Simulation summary

When interstitial H near the interface of Si4O5N2 on Si(001) (0.9 Å into the Si from interface 1, bonded to 1 N at charge +1, bonded to 1 Si at charge -1) is calculated with HISS (remark: one site in one model; a metastable level in HSE06; a lower state of another sort isn't counted; the same calculation in HSE06 missed its lab check), the trap energy ET − EV for the 0/-1 transition, referenced to the Si valence band is 0.54 eV.
When interstitial H near the Si2N2O/Si(001) interface (distance to interface 2 = 4.5 Å, in a-Si2N2O, CN(N) = 1 at q = +1, CN(Si) = 2 at q = -1) is calculated with DFT-HSE06 (remark: one site in one model; one charge is only metastable; its depth differs with its charge; this method missed its lab check), the trap energy ET − EV for the +1/0 transition, referenced to the Si valence band is 4.03 eV, the trap depth below the Si conduction band, +1/0 transition is -2.90 eV, the +1/0 trap level above the valence band edge of amorphous Si2N2O is 5.66 eV, the (+1/0) charge transition level below the CBM of amorphous Si2N2O is -0.65 eV, the trap energy ET − EV for the +1/-1 transition, referenced to the Si valence band is 1.95 eV and the trap depth below the Si conduction band, +1/-1 transition is -0.83 eV.
We ran DFT-HSE06 on interstitial H near the SiO2/Si(110) interface (0.0 Å deep in the Si from interface 2, bonds to 1 O at charge +1 vs. 1 Si at charge -1) (remark: one site in one model; a metastable level; this method missed its lab check) and found that its trap energy ET − EV for the 0/-1 transition, referenced to the Si valence band is 0.56 eV, its trap depth below the Si conduction band, 0/-1 transition is 0.56 eV, its 0/-1 trap level above the valence band edge of amorphous SiO2 is 4.16 eV and its (0/-1) charge transition level below the CBM of amorphous SiO2 is 3.31 eV.
When an O vacancy near the interface of HfO2/SiO2 on Si(001) (first SiO2/a-HfO2 interface (no. 2), 1.6 Å inside the HfO2, site coordination 3 Hf) is calculated with DFT-HSE06 (remark: one site in one model; one charge is only metastable; the glass itself may hold the carrier; the defect moves or rebonds away from this site; this method missed its lab check), the trap energy ET − EV for the +1/0 transition, referenced to the Si valence band is 1.31 eV, the trap depth below the Si conduction band, +1/0 transition is -0.18 eV, the +1/0 trap level above the valence band edge of amorphous SiO2 is 4.81 eV, the (+1/0) charge transition level below the CBM of amorphous SiO2 is 2.66 eV, the +1/0 trap level above the valence band edge of amorphous HfO2 is 4.50 eV and the (+1/0) charge transition level below the CBM of amorphous HfO2 is 1.06 eV.
When a Si vacancy near the interface of HfO2 on Si(001) (0.3 Å into the Si from interface 1, the upper (001) face of Si against HfO2, at a site bonded to 2 O + 2 Si) is calculated with DFT-r2SCAN (remark: one site in one model; one charge is only metastable; includes a wider rearrangement of the stack; not converged with the cell's size; the same calculation in HSE06 missed its lab check), the trap energy ET − EV for the 0/-1 transition, referenced to the Si valence band is 1.08 eV, the trap energy ET − EV for the 0/-2 transition, referenced to the Si valence band is 0.83 eV and the trap energy ET − EV for the -2/-3 transition, referenced to the Si valence band is 1.21 eV.
We ran TASK on Si dangling bond back-bonded to two Si and one O near the interface of the Hf0.5Zr0.5O2/SiO2/Si(001) stack (0.6 Å deep in Si, interface 1, top SiO2/Si(001) interface) (remark: one site in one model; the same calculation in HSE06 failed its lab check) and found that its trap energy ET − EV for the +1/0 transition, referenced to the Si valence band is 0.18 eV.
When interstitial H near the interface of Al2O3 on Si(001) (6.4 Å into the amorphous Al2O3 from interface 2, the lower (001) face of Si against Al2O3, bonded to 1 O at charge +1, bonded to 2 Al at charge -1) is calculated with TASK (remark: one site in one model; the same calculation in HSE06 missed its lab check), the trap energy ET − EV for the +1/-1 transition, referenced to the Si valence band is 0.59 eV.
We ran DFT-HSE06 on interstitial H near the Si3N4/Si(001) interface (7.2 Å into Si, measured from interface 1, 2 Si bonds (q = +1), 1 Si bonds (q = -1)) (remark: one site in one model; a metastable level; this method missed its lab check) and found that its trap energy ET − EV for the +1/0 transition, referenced to the Si valence band is 0.94 eV, its trap depth below the Si conduction band, +1/0 transition is 0.19 eV, its +1/0 trap level above the valence band edge of amorphous Si3N4 is 2.50 eV, its (+1/0) charge transition level below the CBM of amorphous Si3N4 is 1.95 eV, its trap energy ET − EV for the 0/-1 transition, referenced to the Si valence band is 0.67 eV and its trap depth below the Si conduction band, 0/-1 transition is 0.46 eV.